DFT results

RuRhNi₃ (Cm, no. 8) / r2SCAN / average nearest-neighbor distance around Ni (CN = 12) 2.553 Å
Co₄Ni₂Pt₃Cu (Cm, no. 8) / PBEsol / average nearest-neighbor distance around Ni (CN = 12) 2.593 Å / average nearest-neighbor distance around Pt (CN = 12) 2.619 Å